Simulation summary

compound; symmetry; method; formation energy [eV/atom]; experiment
Mg3NbFe8; R3m, no. 160; r2SCAN; 0.10; -
Ca4Pd3; R-3m, no. 166; r2SCAN; -0.60; -
Sr3Pd; Pnma; r2SCAN; -0.35; -
SrAgScF6; P-31c, no. 163; r2SCAN; -3.52; -
TiNb3Mo; Cm, no. 8; r2SCAN; -0.03; -
C14H10CuN6O4; Cc, no. 9; r²SCAN+rVV10; -0.17; -
Sr(IO3)2·H2O; C2/c, no. 15; r2SCAN; -1.11; Sr(IO3)2(H2O) (phase not stated): formation enthalpy = -1313 kJ/mol
Na4O(CO3); P1, no. 1; r2SCAN; -1.65; -
KLiAl2I8; P-3, no. 147; r²SCAN+rVV10; -1.03; -
Li4CrReO6; C2, no. 5; r²SCAN+U; -2.18; -
Rb2PbNpS4; P2/m, no. 10; r²SCAN+rVV10; -1.49; -
Ir3Al4; R-3m, no. 166; r2SCAN; -0.92; -
K3AlP2; P-1, no. 2; r²SCAN+rVV10; -0.64; -
Nb2Ru5AlSi2; P4/mbm; r2SCAN; -0.58; -
MgZrPt6; P4/mmm, no. 123; r2SCAN; -0.90; -
Na3NpSn2Se6; C2/m; r²SCAN+rVV10; -1.12; -
CsGeBr2F; Cm, no. 8; r²SCAN+rVV10; -1.68; -
HfTi3Al2; P-3m1; r2SCAN; -0.34; -
Sr2MgSn; Fm-3m, no. 225; r2SCAN; -0.45; -
CaLaPd10; Pmmm; r2SCAN; -0.48; -
In2Ga2Ge; P4/mbm, no. 127; r2SCAN; 0.17; -
Y8P3NSe3; R-3m, no. 166; r2SCAN; -1.80; -
CdZnCo2F8; Cmmm, no. 65; r²SCAN+U; -2.44; -
MnRhPtZn; F-43m, no. 216; r2SCAN; -0.59; -